With r2SCAN meta-GGA, we obtain for Ba3ZnB5O10(PO4) in Pmn21 (remark: signs depend on the cell's orientation) an e15 of 0.19 C/m², an e24 of -0.27 C/m², an e31 of 0.36 C/m², an e32 of -0.22 C/m² and an e33 of -0.03 C/m².